DFT results

According to harmonic transition-state theory on rev-vdW-DF2, the reaction HCHO* → CH2* + O* on Ru(0001) precovered with 2.9 CH2CHCH2 per nm² (1.02 nm² cell) (remark: this method missed its lab check on clean surfaces' barriers; any barrier to entering the layer is left out) has a log10 of the reaction probability per collision from the gas (300 °C, if the layer doesn't block it) of -0.1.
At the harmonic transition-state theory on r2SCAN+rVV10//rev-vdW-DF2 level, the reaction Mo(N(CH3)2)4* → Mo(N(CH3)2)3* + N(CH3)2* on Mo(110) precovered with 11.4 Si per nm² (1.75 nm² cell) (remark: the same calculation in rev-vdW-DF2 missed its lab check on clean surfaces' barriers; the surface itself rearranges; DFT didn't follow the whole path; may be too fast, as any rise to the separated fragments isn't counted) shows a log10 of the reaction probability per collision from the gas (300 °C) of 0.0.